| Formula | System | Method | O 2p weight in the hole orbital created by vertical ionization [%] | H 1s weight in the hole orbital created by vertical ionization [%] | C 2p weight in the hole orbital created by vertical ionization [%] | Hole-orbital RMS radius (vertical ionisation) [Å] |
|---|---|---|---|---|---|---|
| gaseous NbF5(thf) | name: pentafluoro(tetrahydrofuran)niobium | ωB97M-V//ωB97X-D3(BJ) | 59 | 22 | 14 | 1.6 |